Xe–Pb pair (neutral atoms, isolated), lowest-energy state found, zero impact parameter, as a function of c.m. collision energy by scalar-relativistic MP2 (remark: not checked against measurements) -> distance of closest approach (at 300 eV) 1.065 Å, distance of closest approach (at 1000 eV) 0.795 Å, distance of closest approach (at 3000 eV) 0.581 Å
B3 AlP, gallium dopant on an aluminum site, charge-neutral by HSE06 (partly with r²SCAN force constants) + T-matrix (remark: not checked against measurements) -> resonant phonon-scattering frequency 3.1 THz
amorphous In-Ga oxide (In:Ga = 3:1), Ga atom (bonded to 4 O; 3.54 Å from the defect) at an O vacancy (charge 0; the missing O was bonded to 3 In and 1 Ga; nearest metals In at 1.9 Å, In at 2.2 Å, In at 2.5 Å, Ga at 3.1 Å and Ga at 3.5 Å) by LAK on r²SCAN geometries (remark: such values missed their lab check; a learned potential made the glass; it may ionize in a larger cell; includes a lasting rearrangement of the glass) -> quadrupole coupling C_Q of ⁷¹Ga 17.3 MHz
a single Ti adatom on Al(111), unreacted with the surface by PBEsol (remark: the same calculation in r2SCAN+rVV10 missed its lab check) -> binding energy against the free atom (positive if bound) 3.71 eV
La-substituted CaTiO$_{3}$ perovskite (2 La replacing Ca, 1 Ca vacancy, 8-f.u. cell), most stable arrangement identified, unstressed, Pmm2 (No. 25) by HSE06 on r²SCAN+rVV10 geometries (remark: not checked against measurements) -> calculated band gap 4.06 eV
bimolecular gas-phase exchange MoCl$_{5}$ + Al(CH$_{3}$)$_{3}$ → Mo(CH$_{3}$)Cl$_{4}$ + Al(CH$_{3}$)$_{2}$Cl by PW6B95-D3(BJ)//ωB97X-D3(BJ) (remark: not checked against measurements) -> reaction enthalpy at 298 K -89.8 kJ/mol
decomposition of chemisorbed or physisorbed SiHCH2CHCH2 to surface-bound SiCH2CHCH2 and H on Co/Si-terminated CoSi2(110) by optB88-vdW//rev-vdW-DF2 (remark: not checked against measurements; the surface itself rearranges) -> reaction energy (each species adsorbed separately) 0.43 eV
Rh2Si in Pnma, (111) surface, outer planes as cut: Si/Si/Rh/Rh at depths of 0.0/0.2/0.8/1.0 Å, axes: 5.5 × 3.9 × 7.4 Å by r²SCAN+rVV10//rev-vdW-DF2 (remark: not checked against measurements) -> work function 4.98 eV
the gas-phase dissociation GeEtCl2⁻ → GeEtCl⁻ + Cl by ωB97M-V//ωB97X-D3(BJ) (remark: not checked against measurements) -> dissociation energy at 0 K 4.50 eV
substitutional O at a site 2.1 Å below the Cu(111) surface, optimized geometry has O off its nominal site by rev-vdW-DF2 -> height of O above the clean surface's top atoms -2.61 Å, displacement of O from the lattice site 0.87 Å, distance from O to the nearest Cu 2.04 Å, Bader charge of O -0.97 e, largest displacement of a host atom 0.08 Å
InGaZnO4 in P2/m, Zn on Ga's site, Ga and Zn ordered in rows, charge +1, spin 1, about Cs symmetry, nucleus: Ga with 5 O at 1.85 to 2.15 Å, 1.93 Å from the atom with the most spin, mean of 2 alike by r²SCAN on HSE06 geometries (remark: a mean over unlike nuclei or directions) -> net spin on the atom (in its Voronoi cell) -0.005 electrons
an O vacancy with added S near the interface of amorphous Al2O3 on amorphous InGaZnO4, 2.4 Å into the amorphous InGaZnO4 from interface 1 by HSE06 (remark: one site in one model) -> net spin moment (charge state 0) 0.00 μB, length of the S atom's shortest bond, to Ga (charge state 0) 2.236 Å, intrinsic atomic orbital (IAO) charge of the S atom (charge state 0) -0.53 e
GaN, silicon dopant on a gallium site neighboring a gallium vacancy, charge 0, spin 1, about C1 symmetry, nucleus: N with 3 Ga at 1.92 to 1.93 Å, with the most spin by HSE06 (remark: the ground state is unsure) -> principal ¹⁴N hyperfine value (smallest in size) -0.91 MHz, principal ¹⁴N hyperfine value (middle in size) -1.06 MHz, principal ¹⁴N hyperfine value (largest in size) 56.7 MHz, core-polarization part of the isotropic ¹⁴N hyperfine coupling -19.6 MHz
SiGe (F-43m) at 6.25% Tl occupancy of the Ge site (1.5×10²¹ Tl atoms per cm³), ordered alloy supercell, periodic charge-neutral doping, pristine r2SCAN lattice constants by r2SCAN (remark: not checked against measurements) -> change from spin-orbit coupling in the Fermi level's depth in the band (undoped host with as many holes in rigid bands) 0.056 eV
cubic BAs, tungsten dopant on a boron site, RTA at 300 K, 1×10²⁰ cm⁻³ defects in the -1 charge state, W displaced on relaxation into an interstitial–vacancy-like pair, without phonon–carrier scattering by PBEsol (partly with r²SCAN force constants) + T-matrix and Boltzmann transport (remark: the same calculation in r2SCAN missed its lab check on dopants that give free carriers; rough, as its electronic state depends on the k-points; sensitive to a small gap between the defect's levels) -> phonon frequency (below which 50% of the heat is carried) 0.99 THz, phonon mean free path (below which 50% of the heat is carried) 2100 nm
gaseous WO2Cl, name: chlorodioxotungsten by ωB97M-V//ωB97X-D3(BJ) (remark: not checked against measurements) -> vertical ionization energy 10.11 eV, adiabatic ionization energy 9.59 eV, vertical electron affinity 2.45 eV, adiabatic electron affinity 2.63 eV, anion vertical detachment energy 2.74 eV
AlSb in F$\bar{4}$3m, glide on (111) with slip vector 1/2[1$\bar{1}$0], glide-set plane by r2SCAN (remark: not checked against measurements) -> unstable stacking fault energy (relaxed only along the normal) 3011 mJ/m², fraction of the slip at the energy's maximum (relaxed only along the normal) 0.5, greatest restoring stress (relaxed only along the normal) 26.61 GPa
bare W(110) slab, reaction HfCp(NMe2)3 → C11H22HfN3* + H* (by C-H scission; HfCp(NMe2)3 = (cyclopentadienyl)tris(dimethylamido)hafnium) at a full inhibitor layer of HCOOH (bound by HCOOH → CHO2* + ½ H2; 7.4 per nm²), slab cell with a surface area of 1.48 nm² by r²SCAN+rVV10 (remark: the inhibitors move aside, over an unknown barrier) -> Bader charge of the reacting W atom at the transition state 0.18 e, Bader charge of the reacting C atom at the transition state 0.57 e, Bader charge of the reacting H atom at the transition state -0.22 e
hydroxylated α-Al2O3(0001), with 15.3 bridging OH per nm², reaction O-H* + B2H6 → O-B2H5* + H2 (first ligand exchange), 1.37 nm² cell by RPBE//r²SCAN+rVV10 (remark: not checked against measurements; other bonds change too) -> reaction energy (from the separated reactants to the separated products) 1.45 eV, reaction energy (from the separated reactants to the adsorbed products, before desorption) 1.49 eV, desorption energy of the gaseous product -0.03 eV
S at the Mo/α-Al$_{2}$O$_{3}$ coincidence phase boundary, (110) plane of Mo against the Al-terminated (0001) plane of α-Al$_{2}$O$_{3}$, most stable interstitial configuration, interfacial area of 0.77 nm² per solute, 11:4 surface-cell matching, rotated 7.1°, strains of 2.4% and -3.9% applied to Al$_{2}$O$_{3}$ by r2SCAN (remark: not checked against measurements; an idealized interface, with no sites tried inside the Al2O3; the cell's two interfaces act on each other across the thin layer) -> segregation energy from a substitutional site in bulk Mo (negative if bound) -2.85 eV
dissociation of adsorbed CH$_{2}$CH$_{2}$OH into adsorbed CH$_{2}$CHOH and H on Ru(0001) by r²SCAN+rVV10//rev-vdW-DF2 (remark: the same calculation in rev-vdW-DF2 missed its lab check) -> activation barrier from the adsorbed reactant 0.43 eV
gaseous NbMe3⁺, doublet, cation of: trimethylniobium by ωB97X-D3(BJ) -> Hirshfeld charge on the Nb atom 0.98 e, Hirshfeld charge on each methyl ligand 0.01 e, Hirshfeld spin population on the Nb atom 0.95, Hirshfeld spin population on each methyl ligand 0.02
4H-SiC in P63mc, Rh on C's site, on the 2a site with 4 Si neighbours at a mean 1.89 Å by DD-RSH-CAM -> highest stable charge 1 e, lowest stable charge -1 e
diamond cubic Si in Fd-3m, Te on Si's site next to a vacancy of Si, charge -2, atom: Te with 6 Si at 2.86 Å, part of the defect by HSE06 ΔSCF on r²SCAN geometries (remark: such values missed their lab check, which had only other elements; one k-point can split like atoms by about 0.3 eV) -> core-level Te 3d binding-energy shift (relative to Te on Si's site at charge +2) -1.97 eV
isolated slab with 8 metal-atom layers built from bulk P42/nmc ZrO$_{2}$ in the (100) orientation, indexed with a = 3.6 Å, b = 3.6 Å, c = 5.2 Å, coverage of 3 HF per 37 Å² on each surface by r²SCAN+rVV10 (remark: not checked against measurements; it may have no barrier to the lower form; rough, as the bare film leaves this phase; only metastable) -> energy change from the bare film (per HF taken up, negative if favorable) -1.823 eV
native oxide of molybdenum, modeled as amorphous MoO$_{3}$ with 4.1 OH per nm², reaction O-H* + HfCl4 → O-HfCl3* + HCl at a full inhibitor layer of (dimethylamino)trimethylsilane (bound by SiMe3(NMe2) + H* → SiC3H9* + C2H7N; 2.7 per nm²), cell footprint 1.46 nm², gas pressure set to 10 Pa by transition-state theory on HSE06-D3(BJ)//r²SCAN+rVV10 (remark: not checked against measurements; a surface atom is drawn up, over an unknown barrier; from a constrained structure, not a true saddle; one patch of a glass that a learned potential made; the products lie above the transition state; with estimated vibrations) -> log10 of the net rate per site in s⁻¹, ignoring competing reactions (150 °C) 2.0, log10 of the net rate per site in s⁻¹, ignoring competing reactions (250 °C) 2.1, log10 of the net rate per site in s⁻¹, ignoring competing reactions (350 °C) 2.1
2×1 reconstruction of Si(100) saturated with one H per dimer atom, compared against amorphous SiO$_{2}$ carrying 4.1 OH per nm², initial uptake of HfCl4 after the inhibitor trimethoxy(propyl)silane (100 Pa; a layer with a one-molecule gap in each cell wherever it stays), 10 Pa precursor partial pressure by transition-state theory on HSE06-D3(BJ)//r²SCAN+rVV10 (no better than guessing on published processes) (remark: r2SCAN+rVV10 missed its lab check on sticking probabilities; first steps on ideal surfaces, not a film's selectivity; one patch of a glass that a learned potential made; the limits are for a further step that takes 1 s or no time; the slab has a lower form; this approach missed its lab check on selectivity) -> lower limit of log10 of the uptake rate on H-terminated Si over that on SiO2 (150 °C) -16.5, lower limit of log10 of the uptake rate on H-terminated Si over that on SiO2 (250 °C) -14.2, lower limit of log10 of the uptake rate on H-terminated Si over that on SiO2 (350 °C) -12.5, upper limit of log10 of the uptake rate on H-terminated Si over that on SiO2 (150 °C) -10.7, upper limit of log10 of the uptake rate on H-terminated Si over that on SiO2 (250 °C) -9.5, upper limit of log10 of the uptake rate on H-terminated Si over that on SiO2 (350 °C) -8.6
Rh(111) (clean surface), C atom (bonded to H, N and C, and to Rh of the surface; one of 2 alike) of intact adsorbed pyridine, adsorbate coverage of 1.01 per nm² by r²SCAN ΔSCF on r²SCAN+rVV10 geometries (remark: not checked against measurements) -> core-level C 1s binding-energy shift (relative to C bonded to H, N and C in gaseous pyridine, after adding the adsorbate-free surface's work function) -1.39 eV, initial-state part of the C 1s shift (relative to C bonded to H, N and C in gaseous pyridine, after adding the adsorbate-free surface's work function) 1.58 eV, final-state (screening) part of the C 1s shift (relative to C bonded to H, N and C in gaseous pyridine, after adding the adsorbate-free surface's work function) -2.97 eV
the reaction Ti(CH3)2* + H* → Ti(CH3)* + CH4* on N/Ti-terminated TiN(100) by harmonic transition-state theory on optB88-vdW//rev-vdW-DF2 (remark: the same calculation in rev-vdW-DF2 missed its lab check on barriers; only an estimate, as no saddle converged) -> log10 of the backward rate constant in s⁻¹ (300 °C, per site at unit coverages) 12.2
antiferroelectric PbZrO$_{3}$, yttrium dopant on a lead site, Wyckoff position 4h, coordinated by 8 O at 2.73 Å on average by HSE06 (remark: this method missed its lab check) -> lowest stable charge -1 e
In in place of one Al atom 4.2 Å below the Al/Ni-terminated NiAl(110) surface by RPBE on rescaled rev-vdW-DF2 geometries (remark: the same calculation in rev-vdW-DF2 missed its lab check on pure metals) -> substitution energy (In taken from gaseous InH3 minus 3/2 H2, Al returned to solid Al) -0.13 eV
gaseous SbH2(vinyl)⁻, doublet, anion of: dihydrido(vinyl)antimony by ωB97X-D3(BJ) (remark: the ion is at best metastable) -> highest Hirshfeld spin population on one lone H on the central Sb 0.16, Hirshfeld spin population on the vinyl ligand 0.12